Computed values

r2SCAN+rVV10 gives K2VS2F (space group P-3m1, #164) a ΔEf of -1.88 eV per atom.

r²SCAN gives Ca3MgAl8 (space group R3m) a ΔEf of -0.27 eV per atom.

r²SCAN predicts that ErCu2Ga2 (space group I4/mmm) has a ΔEf of -0.46 eV per atom.

r2SCAN+rVV10 predicts that SrAl2Si2O8 (space group C2/c) has a ΔEf of -3.29 eV per atom.

r²SCAN predicts that Y2NiIn8 (space group P4/mmm, #123) has a ΔEf of -0.44 eV per atom.

r2SCAN+D4 predicts that AuSbS (space group Pca21, #29) has a ΔEf of -0.15 eV per atom.

r2SCAN+rVV10 predicts that ZnAuGaS3 (space group Cm) has a ΔEf of -0.59 eV per atom.

r²SCAN gives KNbO(P2O7) (space group P21/c, #14) a ΔEf of -2.59 eV per atom.

GGA-PBEsol predicts that Ba11Cd8Bi14 (space group C2/m, #12) has a ΔEf of -0.69 eV per atom.

r²SCAN predicts that ZrInSn (space group Cmcm, #63) has a ΔEf of -0.42 eV per atom.

r2SCAN+rVV10 gives LaSe2 (space group Immm) a ΔEf of -1.97 eV per atom.

r2SCAN+rVV10 gives Li2MgTiO4 (space group P2/m, #10) a ΔEf of -2.90 eV per atom.

r²SCAN predicts that Y2ScN3 (space group C2/m) has a ΔEf of -1.98 eV per atom.

r²SCAN predicts that Y2NiZnSi2 (space group Pmm2, #25) has a ΔEf of -0.78 eV per atom.

r²SCAN predicts that TmCo3Be2 (space group P6/mmm, #191) has a ΔEf of -0.23 eV per atom.

r²SCAN gives BaAu3Bi3 (space group P63/m, #176) a ΔEf of -0.39 eV per atom.